First-principles data

| compound | case | method | remark | result |
|---|---|---|---|---|
| CaZrO3 with the perovskite structure | (110) film at -2% biaxial strain, space group Pnma, pseudocubic axes a ≤ b | DFT-PBEsol | the same calculation in r2SCAN+rVV10 missed its lab check; r2SCAN+rVV10 missed a lab check of how strain shifts anatase's soft mode | soft-mode frequency along a 189 cm-1; soft-mode frequency along b 189 cm-1; soft-mode frequency along c 102 cm-1; soft-mode share of the ionic permittivity along a 0.17; soft-mode share of the ionic permittivity along b 0.17; soft-mode share of the ionic permittivity along c 0.44 |
| LaScO3 with the perovskite structure | (001) film at +1% biaxial strain, space group P21/m, pseudocubic axes a ≤ b | DFT-PBEsol | the same calculation in r2SCAN+rVV10 missed its lab check; r2SCAN+rVV10 missed a lab check of how strain shifts anatase's soft mode | soft-mode frequency along a 151 cm-1; soft-mode frequency along b 129 cm-1; soft-mode frequency along c 151 cm-1; soft-mode share of the ionic permittivity along a 0.35; soft-mode share of the ionic permittivity along b 0.59; soft-mode share of the ionic permittivity along c 0.26 |
| aluminum- and phosphorus-doped TiO2 anatase (1 Al and 1 P in place of titanium in 16 formula units) | lowest arrangement found, stress-free, space group P1, the ideal anatase cell's axes a ≤ b | DFT-PBEsol | the same calculation in r2SCAN+rVV10 missed its lab check; the cell is polar, so this may be a frozen ferroelectric's response | soft-mode frequency along a 267 cm-1; soft-mode frequency along b 199 cm-1; soft-mode frequency along c 317 cm-1; soft-mode share of the ionic permittivity along a 0.19; soft-mode share of the ionic permittivity along b 0.12; soft-mode share of the ionic permittivity along c 0.13 |
| rutile TiO2 supercell (8 formula units) with 1 Al substituting for Ti and 1 F for O | lowest arrangement found, (001) film at 0% biaxial strain, space group Cm, the ideal rutile cell's axes a ≤ b | r2SCAN+rVV10 | this method missed its lab check; r2SCAN+rVV10 missed a lab check of how strain shifts anatase's soft mode; undoped rutile TiO2 comes out much too soft | soft-mode frequency along a 99 cm-1; soft-mode frequency along b 99 cm-1; soft-mode frequency along c 119 cm-1; soft-mode share of the ionic permittivity along a 0.14; soft-mode share of the ionic permittivity along b 0.14; soft-mode share of the ionic permittivity along c 0.64 |
| periodic stack of TiO2 and GeO2 (001) layers sharing one rutile lattice | 2 and 2 cation planes in turn, stress-free, space group P-421m, the ideal rutile cell's axes a ≤ b | DFT (LDA) | the same calculation in r2SCAN+rVV10 missed its lab check; undoped rutile TiO2 comes out much too soft | soft-mode frequency along a 66 cm-1; soft-mode frequency along b 66 cm-1; soft-mode frequency along c 363 cm-1; soft-mode share of the ionic permittivity along a 0.86; soft-mode share of the ionic permittivity along b 0.86; soft-mode share of the ionic permittivity along c 0.98 |
| rutile TiO2 with 2 Ga for Ti and 1 O vacancy in 8 formula units | lowest arrangement found, (110) film at -2% biaxial strain, space group Cm, the ideal rutile cell's axes a ≤ b | DFT-PBEsol | the same calculation in r2SCAN+rVV10 missed its lab check; for one orientation of the dopants; the cell is polar, so this may be a frozen ferroelectric's response; r2SCAN+rVV10 missed a lab check of how strain shifts anatase's soft mode; undoped rutile TiO2 comes out much too soft | soft-mode frequency along a 59 cm-1; soft-mode frequency along b 59 cm-1; soft-mode frequency along c 288 cm-1; soft-mode share of the ionic permittivity along a 0.61; soft-mode share of the ionic permittivity along b 0.61; soft-mode share of the ionic permittivity along c 0.22 |
| Ba-substituted perovskite SrTiO3 (3 Ba on Sr sites per 4 formula units) | lowest arrangement found, (111) film at 0% biaxial strain, space group Pm, pseudocubic axes a ≤ b ≤ c | DFT-PBEsol | the same calculation in r2SCAN+rVV10 missed its lab check; for one orientation of the dopants; the cell is polar, so this may be a frozen ferroelectric's response; r2SCAN+rVV10 missed a lab check of how strain shifts anatase's soft mode; omits the quantum motion that keeps real SrTiO3 non-polar | soft-mode frequency along a 125 cm-1; soft-mode frequency along b 157 cm-1; soft-mode frequency along c 157 cm-1; soft-mode share of the ionic permittivity along a 0.12; soft-mode share of the ionic permittivity along b 0.20; soft-mode share of the ionic permittivity along c 0.20 |
| anatase-type TiO2 containing 1 oxygen vacancy and 2 Ti-site Y for every 12 formula units | lowest arrangement found, stress-free, space group P1, the ideal anatase cell's axes a ≤ b | r2SCAN+rVV10 | this method missed its lab check; the cell is polar, so this may be a frozen ferroelectric's response | soft-mode frequency along a 119 cm-1; soft-mode frequency along b 136 cm-1; soft-mode frequency along c 367 cm-1; soft-mode share of the ionic permittivity along a 0.12; soft-mode share of the ionic permittivity along b 0.09; soft-mode share of the ionic permittivity along c 0.20 |
| rutile TiO2 supercell (16 formula units) containing 1 interstitial Li plus 1 Al substituting for Ti | lowest arrangement found, stress-free, space group Cm, the ideal rutile cell's axes a ≤ b | r2SCAN+rVV10 | this method missed its lab check; the rutile cell can't hold a distortion that may lower it; undoped rutile TiO2 comes out much too soft | soft-mode frequency along a 107 cm-1; soft-mode frequency along b 89 cm-1; soft-mode frequency along c 96 cm-1; soft-mode share of the ionic permittivity along a 0.10; soft-mode share of the ionic permittivity along b 0.17; soft-mode share of the ionic permittivity along c 0.23 |
| perovskite SrTiO3 with 1 Zr for Ti in 4 formula units | (001) film at -3% biaxial strain, space group P4, pseudocubic axes a ≤ b | r2SCAN+rVV10 | this method missed its lab check; for one orientation of the dopants; the cell is polar, so this may be a frozen ferroelectric's response; r2SCAN+rVV10 missed a lab check of how strain shifts anatase's soft mode; omits the quantum motion that keeps real SrTiO3 non-polar | soft-mode frequency along a 146 cm-1; soft-mode frequency along b 146 cm-1; soft-mode frequency along c 161 cm-1; soft-mode share of the ionic permittivity along a 0.23; soft-mode share of the ionic permittivity along b 0.23; soft-mode share of the ionic permittivity along c 0.41 |
| CaTiO3 (perovskite, 8 f.u.) with Y-for-Ti substitution (×1) and interstitial H (×1) | lowest arrangement found, stress-free, space group P1, pseudocubic axes a ≤ b ≤ c | DFT (LDA) | the same calculation in r2SCAN+rVV10 missed its lab check; the cell is polar, so this may be a frozen ferroelectric's response | soft-mode frequency along a 49 cm-1; soft-mode frequency along b 49 cm-1; soft-mode frequency along c 227 cm-1; soft-mode share of the ionic permittivity along a 0.36; soft-mode share of the ionic permittivity along b 0.60; soft-mode share of the ionic permittivity along c 0.14 |
| perovskite BaSnO3 | (111) film at +2% biaxial strain, space group R-3c, pseudocubic axes a ≤ b ≤ c | DFT-PBEsol | the same calculation in r2SCAN+rVV10 missed its lab check; functionals give different space groups; r2SCAN+rVV10 missed a lab check of how strain shifts anatase's soft mode | soft-mode frequency along a 116 cm-1; soft-mode frequency along b 116 cm-1; soft-mode frequency along c 116 cm-1 |
| defective anatase TiO2 (16 f.u. cell, 4 Ti → Ta, 1 Ti vacancy) | lowest arrangement found, stress-free, space group C2, the ideal anatase cell's axes a ≤ b | DFT-PBEsol | the same calculation in r2SCAN+rVV10 missed its lab check; functionals disagree on whether it's polar | soft-mode frequency along a 27 cm-1; soft-mode frequency along b 27 cm-1; soft-mode frequency along c 298 cm-1; soft-mode share of the ionic permittivity along a 0.21; soft-mode share of the ionic permittivity along b 0.21; soft-mode share of the ionic permittivity along c 0.29 |
| BaTiO3 with the perovskite structure | (111) film at -2% biaxial strain, space group R3m, pseudocubic axes a ≤ b ≤ c | r2SCAN+rVV10 | this method missed its lab check; the cell is polar, so this may be a frozen ferroelectric's response; r2SCAN+rVV10 missed a lab check of how strain shifts anatase's soft mode | soft-mode frequency along a 192 cm-1; soft-mode frequency along b 192 cm-1; soft-mode frequency along c 192 cm-1; soft-mode share of the ionic permittivity along a 0.15; soft-mode share of the ionic permittivity along b 0.15; soft-mode share of the ionic permittivity along c 0.61 |
| Ti-site co-substituted SrTiO3 perovskite (1 Al + 1 Nb, 8-f.u. cell) | lowest arrangement found, stress-free, space group Pm, pseudocubic axes a ≤ b ≤ c | DFT-PBEsol | the same calculation in r2SCAN+rVV10 missed its lab check; the cell is polar, so this may be a frozen ferroelectric's response; omits the quantum motion that keeps real SrTiO3 non-polar | soft-mode frequency along a 100 cm-1; soft-mode frequency along b 99 cm-1; soft-mode frequency along c 65 cm-1; soft-mode share of the ionic permittivity along a 0.11; soft-mode share of the ionic permittivity along b 0.14; soft-mode share of the ionic permittivity along c 0.88 |
| Al-doped rutile TiO2 with 2 Al replacing Ti and 1 O vacancy per 16 formula units | lowest arrangement found, (101) film at +2% biaxial strain, space group P1, the ideal rutile cell's axes | r2SCAN+rVV10 | this method missed its lab check; the rutile cell can't hold a distortion that may lower it; for one orientation of the dopants; the cell is polar, so this may be a frozen ferroelectric's response; r2SCAN+rVV10 missed a lab check of how strain shifts anatase's soft mode; undoped rutile TiO2 comes out much too soft | soft-mode frequency along a 80 cm-1; soft-mode frequency along b 80 cm-1; soft-mode frequency along c 80 cm-1; soft-mode share of the ionic permittivity along a 0.21; soft-mode share of the ionic permittivity along b 0.27; soft-mode share of the ionic permittivity along c 0.47 |